Calculated properties

| crystal | system | theory | remark | effective polar phonon frequency [cm-1] |
|---|---|---|---|---|
| tetragonal P42/nmc Hf0.75Zr0.25O2 with Al substituting 6.25% of the cation sites and charge-compensating vacancies on 1.56% of the O sites | fully relaxed, single Hf23Zr7Al2O63 SQS | r²SCAN+rVV10 | the tetragonal cell is distorted, and is tetragonal only on average; the cell is held, and may deform if free | 205 |